- Co (space group Fm-3m): LDA mass per unit volume 9.690 g cm⁻³, average nearest-neighbour interatomic distance 2.426 Å, a-axis length 3.431 Å, avg. NN distance at the Co site (12 neighbors) 2.426 Å; vs lab value: density = 8.8 g/cm³ (fcc, 298 K), a = 3.537 Å (alpha, fcc)
- InGaAsSb (space group Ima2, #46): r²SCAN mass per unit volume 5.510 g cm⁻³, average nearest-neighbour interatomic distance 2.587 Å, a-axis length 8.631 Å, b-axis lattice constant 8.644 Å, lattice constant c 12.32 Å